amorphous indium gallium zinc oxide with an atomic ratio of In:Ga:Zn = 2:1:3, Zn atom (bonded to 4 O; 2.08 Å from the defect) at an O vacancy (charge 0; the missing O was bonded to 1 Ga and 2 Zn; nearest metals Ga at 1.4 Å, Zn at 1.5 Å, Zn at 2.1 Å, Zn at 3.1 Å and In at 3.5 Å) by DFT-r2SCAN (remark: such values missed their lab check; a learned potential made the glass) → ⁶⁷Zn quadrupolar coupling constant C_Q 14.9 MHz, η (EFG) 0.45
(111) surface of silicon with every outermost atom terminated by a single hydrogen atom, etch step (*Si)3Si(CH3) + H2O(g) → (*Si)2Si(CH3)(OH) + *SiH (H2O breaking the Si-Si back bond), simulation box with 1.15 nm² in-plane area by transition-state theory on RPBE//r2SCAN+rVV10 (remark: r2SCAN+rVV10 missed its lab check on barriers) → log₁₀[r(1 Torr, 25 °C)/s⁻¹] for reaction from the gas phase (r per free site) -38.8, log₁₀[r(1 Torr, 250 °C)/s⁻¹] for reaction from the gas phase (r per free site) -21.3, log₁₀[r(1 Torr, 600 °C)/s⁻¹] for reaction from the gas phase (r per free site) -11.9
monoclinic Al3YN4 in #8, point defect Au_Y, chemically ordered alloy by DD-RSH-CAM → distance between Au and its nearest neighbor N in the -2 charge state 2.09 Å, gold displacement from the lattice site in the -2 charge state 0.52 Å
fluorinated bixbyite In2O3(111) with a bridging fluorine density of 3.4 × 10¹⁴ cm⁻², Cl atom (bonded to 2 In of the surface) of reacted SiMe3Cl (split into C3H9FSi (with F from the slab, with no bond to the surface) and Cl (on In)), at a coverage of 0.56/nm² by r2SCAN ΔSCF on r2SCAN+rVV10 geometries (remark: not checked against measurements; other products may be lower) → Cl 2p3/2 binding energy shift relative to Cl bonded to Si in gas-phase trimethylchlorosilane -1.24 eV, initial-state part of the Cl 2p3/2 shift (relative to Cl bonded to Si in gaseous SiMe3Cl) 0.61 eV, final-state (screening) part of the Cl 2p3/2 shift (relative to Cl bonded to Si in gaseous SiMe3Cl) -1.85 eV
amorphous In-Ga-Zn oxide (In:Ga:Zn = 5:1:6), Zn atom (bonded to 4 O; 3.17 Å from the defect) at an O vacancy (charge +2; the missing O was bonded to 2 In and 2 Zn; nearest metals In at 2.2 Å, Zn at 2.5 Å, Zn at 2.5 Å, Zn at 2.9 Å and Zn at 3.2 Å) by HSE06 on r2SCAN geometries (remark: such values missed their lab check; a learned potential made the glass; includes a lasting rearrangement of the glass) → ⁶⁷Zn quadrupolar coupling constant C_Q 23.1 MHz
inverse spinel SnZn2O4 in #91, point defect H_i, Δμi = 0 for all elements, relative to the elemental phases by r2SCAN with HSE06 band edges (remark: a lower state may be missing; not checked against measurements) → defect formation energy E^f for a mid-gap Fermi level -0.81 eV, preferred defect charge q with the electron chemical potential at mid-gap 1 e
amorphous InGaO_x (In/Ga = 1/1), O atom (bonded to 3 Ga; 2.46 Å from the defect) at an O vacancy with one H 3.0 Å away (charge +1; as H on metal; the missing O was bonded to 2 In and 2 Ga; the metals nearest to the vacant site are In at 2.2 Å, Ga at 2.4 Å, Ga at 2.4 Å, In at 2.8 Å and Ga at 3.4 Å) by DFT-r2SCAN (remark: not checked against measurements; a learned potential made the glass; without the cell's charged background, about 0.2 eV higher per unit of positive charge; with the core hole its sign may differ) → initial-state oxygen 1s core-electron binding energy minus its mean value in the film without defects 0.07 eV, defect-induced initial-state shift in the O 1s binding energy of the same atom -0.01 eV
interstitial H in non-crystalline In-Si oxide of metal ratio In:Si = 5:1, EF = E_CBM, μ = ½E(H2) by HSE06 (relaxed in HSE06) (remark: a learned potential made the glass; not checked against measurements) → formation energy spread (1σ) over sites at charge +1 0.29 eV, SD over sites of the formation energy E_f in the -1 charge state (non-hydride configurations excluded at -1) 0.23 eV
solid Cr(C14H17)2 (C14H17 has SMILES Cc1cc2c(C)c(C)c(C)c(C)c2[cH-]1), molecular crystal, space group C2/c, 2 formula units per primitive cell by rev-vdW-DF2 → crystal density 1.340 g/cc, cell edge length parallel to the unique axis 13.453 Å
hexagonal SiC in #186, Cr on Si's site at the Si core of the Frank partial of vacancy type, polytype 4H, Burgers vector b = 1/4[0001], line sense ⟨11-20⟩, fault lying in (0001), best core structure located, defects 12.3 Å apart along the core by DFT-r2SCAN (remark: this method missed its lab check in Si) → dislocation binding energy for a Fermi level 0.57 eV above the valence band maximum, positive if attractive 1.15 eV, dislocation binding energy for a Fermi level 1.74 eV above the valence band maximum, positive if attractive 1.69 eV
ZnSe (F-43m) with Cl on 6.25% of the Se sites (1.4×10²¹ cm⁻³), periodic array of neutral dopants, at the undoped r2SCAN lattice, no spin-orbit coupling by TASK on r2SCAN geometries (remark: not checked against measurements; the sampled k-points may miss some valleys) → Fermi level position above the CBM 1.211 eV
α-Al2O3 in #167, point defect W_i, charge +2, spin 1, about S6 symmetry, nucleus: W with 6 O at 2.08 Å and 2 Al at 2.31 Å, part of the defect and with the most spin by PBEsol on HSE06 geometries → integrated spin magnetization in the atom's Voronoi volume 1.359 electrons
amorphous phase of CaMgSi2O6, reaction Mg-O + NH3 → Mg-NH2 + H-O of one molecule with one Mg-O bond, at one 2.19 Å bond picked as typical, with the attacked Mg bonded to 6 O, and the leaving O to 1 Si, 2 Mg and 1 Ca at angles of 93°, 113° and 138° to the bond by r2SCAN on r2SCAN+rVV10 geometries (remark: barely checked against measurements; a learned potential made the glass; other bonds change too; probably about 0.2 eV too low, to judge by coupled cluster on molecules; the search is unsure in glasses with a metal) → relative TS energy ΔETS (w.r.t. the gas-phase reactant and guest-free glass) 1.87 eV
V_O–2H complex near the Al2O3/GaN(0001) interface, a-Al2O3/GaN(0001) Ga-face, interface 1, 2.7 Å into the a-Al2O3 by DFT-HSE06 (remark: one site in one model; one charge is only metastable; this method missed its lab check) → Et − Ev (+2/+1), GaN 4.06 eV
an extra Cl atom in amorphous Ta75Si25, in one cell, at the highest saddle of the easiest endless path, with nearby atoms Ta 2.33, Ta 2.34, Ta 2.40, Ta 2.41, Ta 2.95 Å away, without zero-point energy by RPBE on rescaled r2SCAN geometries (remark: not checked against measurements; for H in metallic glasses such barriers are mostly above the measured ones; a learned potential made the glass) → activation energy for permeation per atom relative to Cl2 gas 3.07 eV
amorphous In-Ga-Zn oxide (In:Ga:Zn = 10:1:1), O atom (bonded to 3 In and 1 Ga; to 4 In without the defect; 2.38 Å from the defect) at an O vacancy (charge 0; the missing O was bonded to 2 Ga and 1 Zn; nearest metals Ga at 1.5 Å, Ga at 1.7 Å, Zn at 2.1 Å, Ga at 3.2 Å and In at 3.5 Å) by HSE06 on r2SCAN geometries (remark: such values missed their lab check; a learned potential made the glass; it may ionize in a larger cell) → ¹⁷O C_Q -2.49 MHz
antipolar Pbca phase of Hf0.5Zr0.5O2 with Ca and Ta substituted on 6.25% and 12.5% of the cation sites, respectively, fully relaxed, single Hf13Zr13Ta4Ca2O64 SQS by HSE06 on r2SCAN+rVV10 geometries (remark: not checked against measurements) → ΔE_HOMO relative to the polar Pca2_1 phase, aligned at the anions 0.12 eV, conduction band edge relative to that of the polar Pca21 phase, with levels aligned at the anions -0.13 eV
HfO2 (polar orthorhombic Pca2₁) doped with Sc on 12.5% of the cation sublattice and charge-balanced by vacancies on 3.12% of O sites, ε = +2% (biaxial), (111) film, Hf28Sc4O62 SQS supercell, uniform P reversal along the tetragonal-mediated path by r2SCAN+rVV10 (remark: not checked against measurements; the tetragonal structure is distorted) → activation barrier for ferroelectric switching 41.1 meV per formula unit, E_reversed − E_initial (dopants fixed in place) 15.2 meV per formula unit, Ps along c (ΔP/2) 41.8 μC/cm2, Ps (⊥ film plane) 23.7 μC/cm2
an adatom of Ga on free-standing monolayer 2H-MoS2 by r2SCAN+rVV10 (remark: depends on the cell's size; a carrier spreads over the cell; not checked against measurements) → neutral-state formation energy with the Ga chemical potential set to elemental solid Ga 1.52 eV
Pt in Fm-3m, step along [010] on the (100) surface, unreconstructed, one layer high, from the vicinal (301) surface with terraces 5.9 Å wide by LDA on rescaled PBEsol geometries (remark: such dipoles came out smaller than the few measured ones) → step-induced dipole moment μ per edge repeat (μ > 0 lowers the work function) 0.125 D
tetragonal SrTiO3 in I4/mcm, Re on Ti's site, charge +2, spin 1/2, about C1 symmetry, nucleus: Re with 6 O at 1.84 to 1.96 Å, part of the defect and with the most spin by DFT-HSE06 (remark: some of the distortion may be the host's own) → integrated spin magnetization in the atom's Voronoi volume 0.655 electrons, s-orbital spin population in the atom's PAW sphere 0.006 electrons, p contribution to the site's PAW-sphere spin magnetisation 0.005 electrons, d-projected spin magnetization within the atom's PAW sphere 0.687 electrons
wurtzite GaN in P63mc, Sc on Ga's site next to a vacancy of Ga, charge 0, spin 3/2, about Cs symmetry, nucleus: N with 3 Ga at 1.94 to 1.95 Å, 3.61 Å from the atom with the most spin by DFT-HSE06 → ¹⁴N A-tensor eigenvalue of smallest magnitude -0.33 MHz, ¹⁴N principal hyperfine coupling constant (middle by magnitude) -0.38 MHz, principal ¹⁴N hyperfine coupling constant of largest magnitude 36.8 MHz, core contribution to A_iso(¹⁴N) -12.7 MHz
Co(CH2CHCH2)(CO)3* + O* → Co(CH2CHCH2)(CO)2* + CO2* step on the (0001) surface of Co by harmonic transition-state theory on rev-vdW-DF2 (remark: this method missed its lab check on barriers; a ligand is bound by another atom than usual; the saddle is only one stage's, and another may be higher; DFT didn't follow the whole path) → 200 °C forward rate constant per site at unit coverages, log10(k/s⁻¹) -2.7, 300 °C forward rate constant per site at unit coverages, log10(k/s⁻¹) -0.1, 400 °C forward rate constant per site at unit coverages, log10(k/s⁻¹) 1.8
freestanding (001)-oriented monoclinic HfO2 (P21/c) thin film with a thickness of 6 cation layers, 2×1 in-plane supercell, bare slab, 1 Al replacing Hf plus 1 F replacing O in a 53 Å² cell, dopants in the film's middle layers by r2SCAN+rVV10 (remark: not checked against measurements) → solution energy per aluminium atom from corundum and HF, releasing monoclinic HfO2 and H2O 0.221 eV per Al, magnitude of the doping-induced change in the vacuum-level step 0.02 eV
hydroxylated α-cristobalite SiO2(101) (single silanols, 4.9 OH/nm²), gain peak (mostly the N-N stretch of NH2 bonded to N) in the infrared difference spectrum (after less before, reacting groups only, field normal to the surface, 20 cm-1 line width) of the step O-MoCl4* + N2H4 → O-MoCl3(NHNH2)* + HCl (earlier: MoCl5 binds at O-H and loses Cl as HCl), computational cell 1.6 nm² in area by r2SCAN+rVV10 (remark: not checked against measurements; the product may have lower forms) → infrared intensity per cell of a single line as high as the gain peak 19 km/mol
single In adatom on free-standing pristine monolayer 1H-MoS2 under 4% biaxial tensile strain, as adsorbed by r2SCAN+rVV10 → Bader effective charge of In, positive for electron loss 0.74 e, shortest In-S distance 2.89 Å
GaP, point defect Ga_i, N↑ − N↓ equivalent to 1 μB at q = 0 and 0 μB at q = -1 by DFT-HSE06 (remark: one charge is never the lowest (negative U)) → configuration coordinate displacement ΔQ for the 0/-1 transition 3.35 amu^½ Å, maximum ionic displacement between the 0 and -1 charge states 0.32 Å
0.5 ML O(3-fold hollow)/W(110)-(2×1), surface W atom (bonded to 2 O and 10 W, and to N of the adsorbate; 1.1 Å below the adsorbate-free surface's top heavy atom) beside the adsorbed product of the step NH3 → NH2* + H* (NH3 dissociates at a bond to H), at a coverage of 0.88/nm² by r2SCAN ΔSCF on r2SCAN+rVV10 geometries (remark: its lab check passed, but had no case like this; the product may have lower forms) → W 4f7/2 core-level binding energy relative to EF (calibrated against one experimental peak) 31.83 eV, W 4f7/2 chemical shift referenced to the substrate's own W 4f7/2 line 0.44 eV, initial-state W 4f7/2 chemical shift referenced to the substrate signal 0.50 eV, final-state contribution to the W 4f7/2 core-level shift relative to the substrate peak -0.06 eV
cubic Al3InAs4 in #215, vanadium-for-Al substitution, chemically ordered alloy by r2SCAN with HSE06 band edges (remark: less sure for a partly filled d or f shell; this method missed its lab check) → ε(+/0) − Ev 0.21 eV, donor ionization energy (+/0) 1.94 eV, acceptor ionization energy (0/-) 1.62 eV, Ec − ε(0/-) 0.53 eV
gaseous FeCp, name: (cyclopentadienyl)iron by G0W0@ωB97X-D3(BJ)//ωB97X-D3(BJ) (remark: not checked against measurements; a ground state's spin is unsure) → vertical ionization energy from occupied level 1 (counted from the HOMO, degenerate levels as one) 6.9 eV, vertical ionization energy from occupied level 2 (counted from the HOMO, degenerate levels as one) 8.5 eV, vertical ionization energy from occupied level 3 (counted from the HOMO, degenerate levels as one) 8.7 eV, vertical ionization energy from occupied level 4 (counted from the HOMO, degenerate levels as one) 9.2 eV, vertical ionization energy from occupied level 5 (counted from the HOMO, degenerate levels as one) 11.4 eV, vertical ionization energy from occupied level 6 (counted from the HOMO, degenerate levels as one) 12.4 eV
an O vacancy with added Cl near the interface of amorphous Al2O3 on amorphous SiO2, 1.2 Å into the amorphous Al2O3 from interface 1 by HISS (remark: one site in one model; includes a wider rearrangement of the stack; not checked against measurements) → dissociation energy for release of a free Cl atom, defect charge q = +1 in both initial and final states 4.32 eV, dissociation energy for release of a free Cl atom, defect charge q = 0 in both initial and final states 3.09 eV, Eb(Cl) at EF = EC of a-Al2O3 (vs. free Cl atom, Eb > 0 means bound) 4.37 eV
W-site As in free-standing 2H-WS2 single layer by DFT-HSE06 (remark: such sites, shapes and spins missed their lab check) → net spin magnetic moment (q = -1) 0.0 μ_B, shortest As–S interatomic distance at charge -1 2.39 Å, As Bader charge, charge state -1 0.91 e, net spin magnetic moment (q = -2) 1 μ_B, shortest As–S interatomic distance at charge -2 2.42 Å, As Bader charge, charge state -2 0.94 e